Simulation summary

CaAu3In3 (Pmmn) by r2SCAN => intrinsic resistivity at 300 K 21.9 micro-ohm cm
HoPtGe (Pnma) by r2SCAN => intrinsic resistivity at 300 K 34.2 micro-ohm cm
Ti4Co7Si6 (Im-3m) by r2SCAN => intrinsic resistivity at 300 K 169.2 micro-ohm cm
Sc2ZrN3 (Immm) by r2SCAN => intrinsic resistivity at 300 K 11.2 micro-ohm cm
Zr3GaO (Cmcm) by r2SCAN => intrinsic resistivity at 300 K 41.9 micro-ohm cm
La6TbSe8 (Fm-3m) by r2SCAN => intrinsic resistivity at 300 K 35.3 micro-ohm cm
Ti3ZnO (P4/mbm) by PBEsol => intrinsic resistivity at 300 K 106.4 micro-ohm cm
ScTi2N3 (Immm) by r2SCAN => intrinsic resistivity at 300 K 19.1 micro-ohm cm
Sc5O6 (C2/m) by r2SCAN => intrinsic resistivity at 300 K 21.5 micro-ohm cm
ZrNb2AlC2 (P63/mmc) by r2SCAN => intrinsic resistivity at 300 K 18.8 micro-ohm cm
Cs2Th3Te6 (C2/m) by PBEsol => intrinsic resistivity at 300 K 258.1 micro-ohm cm
Ca3Cu6Ga5 (Immm) by r2SCAN => intrinsic resistivity at 300 K 28.6 micro-ohm cm
Ti4CN3 (R-3m) by r2SCAN => intrinsic resistivity at 300 K 18.3 micro-ohm cm
Ca4Cu (C2/m) by r2SCAN => intrinsic resistivity at 300 K 14.8 micro-ohm cm
Zr4Zn2O (C2/m) by r2SCAN => intrinsic resistivity at 300 K 84.5 micro-ohm cm
CaPd5Si (P4/mmm) by r2SCAN => intrinsic resistivity at 300 K 7.7 micro-ohm cm